Computed values

restructured clean β-Ga2O3(010) after O-to-Cl exchange of 0.7 O nm⁻² at 2 Cl per O removed, reaction O(surface) + Cl2(g) → 2 Cl(surface) + 1/2 O2(g), surface unit cell of 1.37 nm² by r2SCAN+rVV10 (remark: not checked against measurements; a rebuilt layer, which a real surface needn't reach) -> average reaction energy from zero to this coverage -2.46 eV
(010) surface of NiSi (indexed in Pnma with b as the shortest axis), initially clean, following adsorption of 7.1 fluorine atoms per nm², reaction HF(g) → F(surface) + 1/2 H2(g), surface unit cell of 1.13 nm² by r2SCAN+rVV10 (remark: not checked against measurements; a rebuilt layer, which a real surface needn't reach; the starting surface has a lower form) -> average reaction energy from zero to this coverage -1.69 eV
initially unpassivated molybdenum (110) surface with hydrogen adsorbed to an areal density of 10.7 atoms/nm², reaction 1/2 H2(g) → H(surface), surface unit cell of 0.84 nm² by r2SCAN+rVV10 (remark: this method missed its lab check) -> average reaction energy from zero to this coverage -0.82 eV, average ΔE of reaction over the coverage range from 7.2 per nm² to the present coverage -0.79 eV
initially bare (-111)-oriented monoclinic ZrO2 with 5.3 × 10¹⁴ S atoms/cm² incorporated in place of O, reaction O(surface) + H2S(g) → S(surface) + H2O(g), surface unit cell of 1.33 nm² by r2SCAN+rVV10 (remark: not checked against measurements) -> average reaction energy from zero to this coverage 0.10 eV, average ΔE of reaction over the coverage range from 3.0 per nm² to the present coverage 0.45 eV
initially unpassivated aluminum (100) surface with hydrogen adsorbed to an areal density of 0.8 atoms/nm², reaction H(g) → H(surface), surface unit cell of 1.27 nm² by RPBE//r2SCAN+rVV10 (remark: r2SCAN+rVV10 missed its lab check) -> average reaction energy from zero to this coverage -2.08 eV
initially unpassivated iridium (100) surface with hydrogen adsorbed to an areal density of 20.4 atoms/nm², reaction H(g) → H(surface), surface unit cell of 1.18 nm² by r2SCAN+rVV10 (remark: this method missed its lab check) -> average reaction energy from zero to this coverage -3.04 eV
rearranged form of hydroxylated hexagonal La2O3(0001), with OH, after replacing 0.8 OH per nm² by Cl, reaction OH(surface) + HCl(g) → Cl(surface) + H2O(g), 1.20 nm² cell by RPBE//r2SCAN+rVV10 (remark: not checked against measurements) -> average reaction energy from zero to this coverage -1.04 eV
rearranged form of amorphous Al2O3 with F, after replacing 1.8 O per nm² by 2 F each, reaction O(surface) + 2 HF(g) → 2 F(surface) + H2O(g), 1.11 nm² cell by rev-vdW-DF2//r2SCAN+rVV10 (remark: not checked against measurements; a rebuilt layer, which a real surface needn't reach; one patch of a glass that a learned potential made) -> average reaction energy from zero to this coverage -1.38 eV, average ΔE of reaction over the coverage range from 0.9 per nm² to the present coverage -1.40 eV
initially bare monoclinic HfO2(-111), after replacing 3.1 O per nm² by 2 Br each, reaction O(surface) + 2 HBr(g) → 2 Br(surface) + H2O(g), 1.31 nm² cell by rev-vdW-DF2//r2SCAN+rVV10 (remark: not checked against measurements) -> average reaction energy from zero to this coverage -1.52 eV, average ΔE of reaction over the coverage range from 1.5 per nm² to the present coverage -1.04 eV
Cl adsorbed on clean InP(110), coverage 16.3 nm⁻², reaction HCl(g) → Cl(surface) + 1/2 H2(g), surface unit cell of 1.47 nm² by r2SCAN+rVV10 (remark: this method missed its lab check on metals; a rebuilt layer, which a real surface needn't reach) -> average reaction energy from zero to this coverage -0.65 eV
initially bare Ru(0001), after adsorbing 15.9 F per nm², reaction 1/2 F2(g) → F(surface), 0.76 nm² cell by r2SCAN+rVV10 (remark: this method missed its lab check) -> average reaction energy from zero to this coverage -2.93 eV, average ΔE of reaction over the coverage range from 11.9 per nm² to the present coverage -2.23 eV
initially unpassivated tungsten (110) surface with fluorine adsorbed to an areal density of 3.5 atoms/nm², reaction F(g) → F(surface), surface unit cell of 0.85 nm² by RPBE//r2SCAN+rVV10 (remark: r2SCAN+rVV10 missed its lab check) -> average reaction energy from zero to this coverage -4.52 eV
initially bare Ge(100), with buckled dimers (p(2×2)), after adsorbing 3.1 N per nm², reaction 1/2 N2(g) → N(surface), 1.28 nm² cell by HSE06//r2SCAN+rVV10 (remark: r2SCAN+rVV10 missed its lab check on metals; a rebuilt layer, which a real surface needn't reach) -> average reaction energy from zero to this coverage 0.32 eV, average ΔE of reaction over the coverage range from 1.6 per nm² to the present coverage 0.22 eV
initially bare Pd(111), after adsorbing 11.4 H per nm², reaction H(g) → H(surface), 0.79 nm² cell by r2SCAN+rVV10 (remark: this method missed its lab check; r2SCAN+rVV10's magnetism here may be an artefact) -> average reaction energy from zero to this coverage -2.92 eV
AlN(10-10), with one F on each top Al and one H on each top N, after replacing 1.1 N per nm² by 3 F each, reaction N(surface) + 3 HF(g) → 3 F(surface) + NH3(g), surface unit cell of 0.93 nm² by HSE06//r2SCAN+rVV10 (remark: not checked against measurements; a rebuilt layer, which a real surface needn't reach) -> average reaction energy from zero to this coverage -2.01 eV
silicon (111), monolayer hydrogen-terminated (one H per top Si atom), after 5.2 H per nm² are replaced by fluorine, reaction H(surface) + HF(g) → F(surface) + H2(g), surface unit cell of 1.15 nm² by rev-vdW-DF2//r2SCAN+rVV10 (remark: r2SCAN+rVV10 missed its lab check on metals) -> average reaction energy from zero to this coverage -0.95 eV, average ΔE of reaction over the coverage range from 2.6 per nm² to the present coverage -0.93 eV